PET-OMat-S (machine-learned potential) predicts that neutral N on the C site in Ti₂CN (space group R-3m, #166) (28-atom cell, chemical potentials of the pure elements) has a defect formation energy of -1.74 eV.
r²SCAN gives a neutral Mo monovacancy in TiMo₂CrB₄ (space group Amm2, #38) (24-atom cell, chemical potentials of the pure elements) a defect formation energy of 3.95 eV.
MEAM (force field) gives a neutral Al interstitial in dhcp Al (space group P63/mmc) (36-atom cell, from the pure elements) a defect formation energy of 2.77 eV.
GGA-PBEsol predicts that a neutral O vacancy (site 4 of 5) in Sc2TiSiO7 (space group Cm) (33-atom cell, from the pure elements) (remark: doubtful: it includes the strain energy of another functional's geometry) has a defect formation energy of 6.19 eV.
PET-OMat-S (machine-learned potential) gives neutral As on the Sb site in ordered In₀.₅Al₀.₅As₀.₅Sb₀.₅ (space group R3m, #160) (28-atom cell, chemical potentials of the pure elements) a defect formation energy of -0.42 eV.
rSCAN gives neutral In on the Ga site (site 2 of 3) in ordered In₀.₅Ga₁.₅O₃ (space group R3, #146) (40-atom cell, chemical potentials of the pure elements) (remark: doubtful: it includes the strain energy of another functional's geometry) a defect formation energy of 0.87 eV.
r²SCAN+D4 predicts that a neutral Cd monovacancy in CdZn₂O₃ (space group Cmc2₁, #36) (24-atom cell, chemical potentials of the pure elements) (remark: doubtful: it includes the strain energy of another functional's geometry) has a defect formation energy of 5.15 eV.
MACE-MPA-0 (machine-learned potential) predicts that neutral Si on the Pt site in MnP-type platinum silicide (supercell size: 32 atoms, chemical potential limit: Si-rich) has a defect formation energy of 1.44 eV.
GGA-PBE gives a neutral O interstitial in Ba2ZrTiO6 (space group Pmm2) (40-atom cell, from the pure elements) (remark: doubtful: it includes the strain energy of another functional's geometry) a defect formation energy of 1.52 eV.
r²SCAN gives a neutral As monovacancy (site 2 of 2) in Pd₂As (space group P31m, #157) (supercell size: 27 atoms, chemical potential limit: As-rich) a defect formation energy of 0.58 eV.
GGA-PBEsol predicts that neutral interstitial H in ordered Mg₀.₂₅Cd₀.₂₅Zn₀.₅O (space group Pm, #6) (32-atom cell, chemical potentials of the pure elements) has a defect formation energy of 0.32 eV.
GGA-PBEsol gives a neutral S vacancy (site 1 of 2) in Sn4S4SeTe3 (space group R3m) (24-atom cell, from the pure elements) a defect formation energy of 1.37 eV.
GGA-PBE predicts that neutral In on the Ga site (site 2 of 4) in InGa₄AlN₆ (space group P3m1, #156) (36-atom cell, chemical potentials of the pure elements) has a defect formation energy of 1.34 eV.
SevenNet-l3i5 (machine-learned potential) predicts that neutral Sb on the Al site (site 1 of 3) in ordered In₀.₄Al₀.₆As₀.₂Sb₀.₈ (space group Cm, #8) (30-atom cell, chemical potentials of the pure elements) has a defect formation energy of 1.38 eV.
GGA-PBEsol predicts that neutral interstitial N in Al₂NP (space group R3m, #160) (28-atom cell, chemical potentials of the pure elements) has a defect formation energy of 0.89 eV.
SevenNet-0+D3(BJ) (machine-learned potential) predicts that neutral interstitial P in ordered In₀.₅Al₀.₅P (space group P-4m2, #115) (32-atom cell, chemical potentials of the pure elements) has a defect formation energy of 2.10 eV.
MACE-MPA-0 (machine-learned potential) gives a neutral Ge monovacancy in zincblende Si₀.₅Ge₀.₅ (supercell size: 54 atoms, chemical potential limit: Ge-rich) a defect formation energy of 2.58 eV.
GGA-PBE gives neutral Sc on the Al site in ordered Sc₀.₇₅Al₀.₂₅N (space group C2/m, #12) (32-atom cell, chemical potentials of the pure elements) (remark: doubtful: it includes the strain energy of another functional's geometry) a defect formation energy of -1.66 eV.
PET-MAD-S 1.6 (machine-learned potential) gives a neutral Al monovacancy (next to 3 Al and 8 Cu) in η2-AlCu (space group C2/m, #12) (supercell size: 30 atoms, chemical potential limit: Cu-rich) a defect formation energy of 1.42 eV.
PET-OMAD-S (machine-learned potential) gives a neutral S monovacancy (2-fold site) in ordered P₂S₁.₅Se₁.₅ (space group Cm, #8) (30-atom cell, chemical potentials of the pure elements) (remark: doubtful: it includes the strain energy of another functional's geometry) a defect formation energy of 1.35 eV.
SevenNet-0+D3(BJ) (machine-learned potential) gives a neutral O monovacancy (next to 5 Mg and 1 Zn) in ordered Mg₀.₆Zn₀.₄O (space group C2/m, #12) (30-atom cell, chemical potentials of the pure elements) a defect formation energy of 6.78 eV.
PET-OMat-S (machine-learned potential) gives neutral P on the Sb site in ordered In₀.₅Ga₀.₅P₀.₅Sb₀.₅ (space group Pmm2, #25) (32-atom cell, chemical potentials of the pure elements) a defect formation energy of -0.40 eV.
GGA-PBEsol gives a neutral Te vacancy (site 2 of 2) in Cd2Zn3S3Te2 (space group R3m) (30-atom cell, from the pure elements) a defect formation energy of 2.88 eV.
r²SCAN gives a neutral Ge monovacancy (next to 1 Ge and 3 Si) in Ge₂Si (space group Cm, #8) (supercell size: 30 atoms, chemical potential limit: Ge-rich) (remark: doubtful: it includes the strain energy of another functional's geometry) a defect formation energy of 4.04 eV.